Simulation summary

orthorhombic RbLi6B2O6F [#62]
functional: r²SCAN
average Bader charge of Rb: 0.88 e
average Bader charge of Li: 0.89 e
average Bader charge of B: 2.40 e
average Bader charge of O: -1.69 e
average Bader charge of F: -0.90 e

LaPdGa [Pnma]
functional: r²SCAN
average Bader charge of La: 1.41 e
average Bader charge of Pd: -1.17 e
average Bader charge of Ga: -0.24 e

cubic Ni6Mo6C [#227]
functional: r²SCAN
average Bader charge of Mo: 0.63 e
average Bader charge of Ni: -0.38 e
average Bader charge of C: -1.56 e

tetragonal NH4KI2 [#141]
functional: r²SCAN
average Bader charge of K: 0.84 e
average Bader charge of N: -1.14 e
average Bader charge of H: 0.48 e
average Bader charge of I: -0.81 e

orthorhombic SnY3S6 [#36]
functional: r²SCAN
average Bader charge of Y: 2.05 e
average Bader charge of Sn: 1.30 e
average Bader charge of S: -1.24 e

orthorhombic In5Ir3La2 [#36]
functional: r²SCAN
average Bader charge of La: 1.49 e
average Bader charge of Ir: -1.51 e
average Bader charge of In: 0.31 e

SrZnF5 [C2/c]
functional: r²SCAN
average Bader charge of Sr: 1.75 e
average Bader charge of Zn: 1.76 e
average Bader charge of F: -0.70 e

α-Pt3Nb
functional: r²SCAN
average Bader charge of Nb: 1.71 e
average Bader charge of Pt: -0.57 e

monoclinic C4H4Li2O6 [#14]
functional: r²SCAN+rVV10
average Bader charge of Li: 0.90 e
average Bader charge of H: 0.36 e
average Bader charge of C: 1.13 e
average Bader charge of O: -1.29 e

monoclinic AgLiKI3 [#11]
functional: r²SCAN+rVV10
average Bader charge of K: 0.83 e
average Bader charge of Li: 0.89 e
average Bader charge of Ag: 0.38 e
average Bader charge of I: -0.70 e

hexagonal MnHf3Sc3Sb2 [#189]
functional: r²SCAN
average Bader charge of Sc: 1.43 e
average Bader charge of Hf: 0.65 e
average Bader charge of Mn: -2.35 e
average Bader charge of Sb: -1.95 e

triclinic MgCoSn2V3P6O24 [#1]
functional: r²SCAN+U
average Bader charge of Mg: 1.77 e
average Bader charge of Co: 1.48 e
average Bader charge of Sn: 1.53 e
average Bader charge of V: 2.17 e
average Bader charge of P: 3.89 e
average Bader charge of O: -1.51 e

orthorhombic In6Rh5 [#71]
functional: r²SCAN
average Bader charge of Rh: -0.74 e
average Bader charge of In: 0.62 e

rhombohedral NbLiTeO6 [#146]
functional: r²SCAN
average Bader charge of Li: 0.91 e
average Bader charge of Nb: 2.94 e
average Bader charge of Te: 3.56 e
average Bader charge of O: -1.23 e

monoclinic TaRhO4 [#13]
functional: r²SCAN
average Bader charge of Rh: 1.49 e
average Bader charge of Ta: 3.01 e
average Bader charge of O: -1.12 e

tetragonal AuAg2GeSe4 [#82]
functional: r²SCAN+rVV10
average Bader charge of Ag: 0.35 e
average Bader charge of Au: 0.07 e
average Bader charge of Ge: 0.98 e
average Bader charge of Se: -0.44 e